Computed values

Within r2SCAN+rVV10, a slab model of the tetragonal HfO2 (112) surface (P42/nmc, free-standing, 8 cation layers) (orientation given for a 3.6 × 3.6 × 5.2 Å bulk cell, each surface carrying 1 adsorbed HF per 36 Å²) (remark: not checked against measurements; it may have no barrier to the lower form; only metastable) is found to have an average cation Bader charge in cation layer 1 from the surface (averaged over both surfaces) of 2.64 e, an average cation Bader charge in cation layer 2 from the surface (averaged over both surfaces) of 2.64 e, an average cation Bader charge in cation layer 3 from the surface (averaged over both surfaces) of 2.68 e and an average cation Bader charge in cation layer 4 from the surface (averaged over both surfaces) of 2.67 e.
a slab model of the tetragonal ZrO2 (110) surface (P42/nmc, free-standing, 6 cation layers) (3.6 × 3.6 × 5.2 Å cell setting, each surface with 1 × (2 N in place of 3 O) per 26 Å² cell) was studied in r2SCAN+rVV10 (remark: not checked against measurements; it may have no barrier to the lower form; only metastable), where its average Bader charge on the cations of cation plane 1, counting from the surface of higher vacuum energy equals 2.47 e, its average Bader charge on the cations of cation plane 2, counting from the surface of higher vacuum energy equals 2.59 e, its average Bader charge on the cations of cation plane 3, counting from the surface of higher vacuum energy equals 2.68 e, its average Bader charge on the cations of cation plane 4, counting from the surface of higher vacuum energy equals 2.68 e, its average Bader charge on the cations of cation plane 5, counting from the surface of higher vacuum energy equals 2.58 e and its average Bader charge on the cations of cation plane 6, counting from the surface of higher vacuum energy equals 2.41 e.
Within r2SCAN+rVV10, an unsupported (011) nanosheet comprising 3 cationic layers of m-Hf0.5Zr0.5O2 (P21/c) (alternating Hf and Zr planes, bare surfaces) (remark: not checked against measurements) is found to have an average Bader charge on the cations of cation plane 1, counting from the surface of higher vacuum energy of 2.59 e, an average Bader charge on the cations of cation plane 2, counting from the surface of higher vacuum energy of 2.63 e and an average Bader charge on the cations of cation plane 3, counting from the surface of higher vacuum energy of 2.56 e.